Computed values

Compound; Symmetry; System; Theory; Work function [eV]
Mo3Sb; Pm-3n; (310) surface; r²SCAN; 4.26